Calculated properties

[HSE06 on r2SCAN geometries] amorphous InGaZnO4 of low density (4.75 g/cm³), O atom (bonded to 1 In, 1 Ga and 1 Zn; to 2 In, 1 Ga and 1 Zn without the defect; 3.16 Å from the defect) at interstitial H (charge -1; as a hydroxyl; nearest metals Ga at 2.5 Å, Zn at 2.7 Å, In at 2.8 Å, In at 3.1 Å and In at 3.1 Å) (remark: such values missed their lab check; a learned potential made the glass; metals trap two of the electrons, and in HSE06 such forms are almost never as stable as charge +1; includes a lasting rearrangement of the glass; the sign means little, as η is near 1): ¹⁷O quadrupole coupling constant (C_Q) = -3.42 MHz
[RPBE//r2SCAN+rVV10] (101)-oriented α-cristobalite SiO₂ with 4.9 single surface silanol groups per square nanometer, etch step (*O)3SiH + H2O(g) → (*O)3Si(OH) + H2(g) (H2O replacing H), simulation box with 1.63 nm² in-plane area (remark: r2SCAN+rVV10 missed its lab check on barriers): E_a (from the adsorbed state) = 2.03 eV, TS energy relative to isolated reactants = 1.64 eV, E(TS) − E(adsorbed products) = 2.42 eV
[ωB97M-V//ωB97X-D3(BJ)] gas-phase fragmentation [In(SiH₃)₃]⁺ → [In(SiH₃)₂]⁺ + SiH₃ (remark: not checked against measurements): reaction energy for dissociation at 0 K = 0.66 eV
[CCSD(T)//ωB97X-D3(BJ)] gas-phase dissociative ionization e⁻ + RhMe(CO)2 → RhMe(CO) + CO⁺ + 2 e⁻ (remark: not checked against measurements): 0 K thermochemical limit for the reaction = 15.43 eV
[DD-RSH-CAM] baddeleyite-type HfO₂, S on the O site (S_O), Wyckoff position 4e, coordinated by 3 Hf and 1 O at an average distance of 2.19 Å (remark: an unsure finite-size correction): (6+/4+) CTL above the VBM = 1.80 eV, (6+/4+) CTL below the CBM = 4.99 eV
[LAK on r2SCAN geometries] In₂O₃ (amorphous), O atom (bonded to 4 In; 3.94 Å from the defect) at interstitial H (charge +1; as a hydroxyl; nearest metals In at 2.6 Å, In at 2.6 Å, In at 2.9 Å, In at 3.0 Å and In at 3.2 Å) (remark: such values missed their lab check; a learned potential made the glass): ¹⁷O quadrupole coupling constant (C_Q) = 1.00 MHz
[transition-state theory with Eckart tunneling on PBE0-D3(BJ)//ωB97X-D3(BJ)] gas-phase reaction Hf(CH3O)(MeCp)2(CH3) + cyclo[CH2SiH2CH2SiH2] → Hf(CH2SiH2CH2SiH2CH3)(CH3O)(MeCp)2, second reactant: a molecular model of a carbosilane ring of two Si; surface modeled: a low-k organosilicate (remark: not checked against measurements; another of the model's groups binds in the highest saddle, which may lie too low): log₁₀ of the second-order rate constant (cm³ molecule⁻¹ s⁻¹) in the infinite-pressure limit at 100 °C = -41.5, log₁₀ of the second-order rate constant (cm³ molecule⁻¹ s⁻¹) in the infinite-pressure limit at 200 °C = -36.4, log₁₀ of the second-order rate constant (cm³ molecule⁻¹ s⁻¹) in the infinite-pressure limit at 300 °C = -33.0, log₁₀ of the second-order rate constant (cm³ molecule⁻¹ s⁻¹) in the infinite-pressure limit at 400 °C = -30.6
[transition-state theory on optB88-vdW//r2SCAN+rVV10] bare Cu(111) surface, tetrakis(tert-butoxo)hafnium adsorbed on a full inhibitor layer of acetic acid (bound by AcOH → C2H3O2* + ½ H2; 6.7 per nm²), less one molecule per cell,, A = 1.48 nm², P = 10 Pa (remark: not checked against measurements; with estimated vibrations): log10 of the fractional coverage of physisorbed or chemisorbed intact molecules in equilibrium with the gas at 250 °C, not counting reactions = -7.4
[LAK on r2SCAN geometries] amorphous gallium-zinc oxide (5:1 Ga:Zn), Ga atom (neighbours O at 1.86, 1.92, 1.92, 2.04 and 2.13 Å; nearest metal Zn at 3.02 Å; 4.85 Å from the defect) at an O vacancy (charge +1; the missing O was bonded to 3 Ga; nearest metals Ga at 1.6 Å, Ga at 2.7 Å, Ga at 2.8 Å, Ga at 3.1 Å and Ga at 3.4 Å) (remark: not checked against measurements; a learned potential made the glass; the isotropic part lacks core polarization; this form is never the stable one in HSE06): ⁶⁹Ga isotropic hyperfine coupling constant = 60.1 MHz, principal ⁶⁹Ga hyperfine coupling constant of smallest magnitude = 57.9 MHz, intermediate-magnitude principal value of the ⁶⁹Ga hyperfine tensor = 58.2 MHz, principal value of A(⁶⁹Ga) with the largest magnitude = 64.1 MHz
[optB88-vdW//rev-vdW-DF2] adsorbed CHC(C)O on Mo(110) (remark: the same calculation in rev-vdW-DF2 missed its lab check): energy of formation from CH₄(g), H₂O(g) and H₂(g) = 2.95 eV
[scalar-relativistic r2SCAN] isolated neutral Ca–Hg atom pair, zero of energy at infinitely separated atoms, lowest electronic state obtained (remark: not checked against measurements): V(r = 0.3 Å) = 9123.5 eV, V(r = 0.35 Å) = 6135.0 eV, V(r = 0.4 Å) = 4233.4 eV, V(r = 0.45 Å) = 2996.0 eV, V(r = 0.5 Å) = 2179.0 eV, V(r = 0.6 Å) = 1231.5 eV
[HSE] Si, Ge in an interstitial position (Geᵢ), spin-polarized, total moment 0 μB at charge state 0 and 1 μB at charge state -1 (remark: one charge would lose its carrier to a band): (0/-) CTL above the VBM = 1.14 eV, (0/-) CTL below the CBM = 0.00 eV
[RPBE] hcp Re (remark: the lattice has imaginary phonons at 295 K in one or more functionals): cell length a = 2.785 Å, lattice constant c = 4.500 Å; vs observed: a = 2.76, c = 4.458 Å (hexagonal)
[transition-state theory on r2SCAN+rVV10] bare Ru(0001), reaction Hf(NMe2)4 → C8H23HfN4* + H* (by C-H scission; Hf(NMe2)4 = tetrakis(dimethylamido)hafnium) at a full inhibitor layer of acetic acid (bound by AcOH → C2H3O2* + ½ H2; 7.6 per nm²), less one molecule per cell,, 1.57 nm² cell, gas at 10 Pa (remark: not checked against measurements; a product has no bond to the surface, and might desorb; an unconfirmed saddle; with estimated vibrations): lg(k_rev/s⁻¹), T = 250 °C = 11.5
[HSE06 on r2SCAN geometries] a-In–Ga–Zn–O with cation ratio In:Ga:Zn = 2:2:1, Ga atom (bonded to 5 O; 3.34 Å from the defect) at interstitial H (charge -1; as H on metal; nearest metals In at 1.8 Å, In at 2.1 Å, Ga at 3.3 Å, Zn at 3.4 Å and In at 3.6 Å) (remark: such values missed their lab check; a learned potential made the glass; usually not the lowest form at this charge): ⁷¹Ga QCC (C_Q) = -16.5 MHz
[HSE06 on r2SCAN+rVV10 geometries] a free-standing (100) film of 7 cation layers cut from polar orthorhombic (Pca21) ZrO2, polar axis c, bare (remark: not checked against measurements): specific surface energy (mean of both faces) = 1.4 J/m^2, ΔE vs. bulk monoclinic (P21/c) = 378.5 meV per cation, energy of the parent bulk crystal relative to the bulk monoclinic (P21/c) phase = 62.7 meV per cation, absolute difference in E_vac between the top and bottom surfaces = 0.01 eV